DFT results

Within PBEsol, Ca₅Pd₂ [#15] is found to have a ΔE_f of -0.5 eV/atom.
Within BLYP, the (11-20) surface plane of MgBe₂P₂ [#164] (5.4 Å thick film) is found to have an electron affinity (EA) of 4.2 eV.
The (10-10) surface plane of TiNbSi [#189] (5.9 Å thick film) was studied in HISS+SOC, where its electron work function equals 3.9 eV.
Cd₃HgMg₂O₆ [#1] was studied in MS0 (remark: doubtful: it includes the strain energy of another functional's geometry), where its ΔE_f equals -1.5 eV/atom.